Simulation summary

| Formula | Space group | System | Method | Remark | Electron work function [eV] |
|---|---|---|---|---|---|
| Ta2ReS5Se | Cm | freestanding sheet, 2 layers | r2SCAN+rVV10 | doubtful | 6.10 |
| C14 Laves phase ScTc2 | P63/mmc | (10-10) surface, 4.5 Å film | DFT-LDA | - | 3.43 |
| Zr3RuFe2 | P4/mmm | (101) surface, 12.0 Å film | HSE06 hybrid DFT | doubtful | 3.72 |
| CoAg3Cu2 | P3m1 | (11-20) surface, 6.8 Å film | BEEF-vdW | - | 4.46 |